| crystal | symmetry | system | theory | remark | result | experiment |
|---|---|---|---|---|---|---|
| Bi3PS2 | No. 71 | - | MS1 | - | D(E) averaged from about 0.2 eV below to about 0.2 eV above E_F 0.437 states/eV per atom | - |
| PtNb4 | No. 12 | - | r²SCAN | - | D(E) averaged from about 0.2 eV below to about 0.2 eV above E_F 0.781 states/eV per atom | - |
| Ni2In3 | No. 71 | - | r²SCAN | - | D(E) averaged from about 0.2 eV below to about 0.2 eV above E_F 0.334 states/eV per atom | - |
| Al2AgNiRu | No. 107 | +0.75% biaxial strain parallel to (001) | r²SCAN | doubtful: the average over energy may be far from the value at the Fermi level itself, and can even change the other way | D(E) averaged from about 0.2 eV below to about 0.2 eV above E_F 0.379 states/eV per atom | - |
| Ag2GaAl2 | P-3m1 | on the lattice of Pd2GaAl2 | optB88-vdW | - | D(E) averaged from about 0.2 eV below to about 0.2 eV above E_F 0.325 states/eV per atom | - |
| RuNbZrC | No. 186 | - | GGA-PBEsol | - | D(E) averaged from about 0.2 eV below to about 0.2 eV above E_F 0.532 states/eV per atom; polycrystalline shear modulus in the Voigt-Reuss-Hill approximation 90.26 GPa; E_Hill 238.4 GPa; elastic modulus C11 369.5 GPa; elastic modulus C12 130.1 GPa; elastic modulus C13 148.4 GPa | - |
| Nb2Ta3TiC3 | No. 156 | - | HSE | - | D(E) averaged from about 0.2 eV below to about 0.2 eV above E_F 0.361 states/eV per atom | - |
| YGe3 | No. 63 | under biaxial strain of +2.4% in the (010) plane, other dimensions fixed | AM05 | - | D(E) averaged from about 0.2 eV below to about 0.2 eV above E_F 0.338 states/eV per atom | - |
| Sc3GeSe2 | No. 71 | +3% [100] uniaxial strain | HSE | - | D(E) averaged from about 0.2 eV below to about 0.2 eV above E_F 0.259 states/eV per atom; elastic strain energy 7.043 meV per atom; uniaxial stress σ (positive in tension) 3.653 GPa | - |
| TiScMg | No. 107 | - | GGA-PBEsol | - | D(E) averaged from about 0.2 eV below to about 0.2 eV above E_F 0.777 states/eV per atom; Fermi-surface average of v_F 2.484 10⁵ m/s; polycrystalline shear modulus in the Voigt-Reuss-Hill approximation 38.61 GPa; E_Hill 96.18 GPa; elastic modulus C11 123.4 GPa; elastic modulus C12 19.57 GPa | - |
| SnPd3 | No. 139 | - | HSE | - | D(E) averaged from about 0.2 eV below to about 0.2 eV above E_F 0.266 states/eV per atom; Fermi-surface average of v_F 10.25 10⁵ m/s | - |
| L10 AlMn | - | under uniaxial strain of +1% in the [100] direction, other dimensions fixed | BEEF-vdW | - | D(E) averaged from about 0.2 eV below to about 0.2 eV above E_F 0.551 states/eV per atom; Fermi-surface average of v_F 4.574 10⁵ m/s; spin polarization ratio near the Fermi energy -41.68 %; largest atomic spin magnetic moment 2.401 μB; elastic strain energy 1.084 meV per atom; uniaxial stress σ (positive in tension) 2.774 GPa | unstrained AlMn (τ, P4/mmm): ordered moment = 1.94 μB (for Mn) |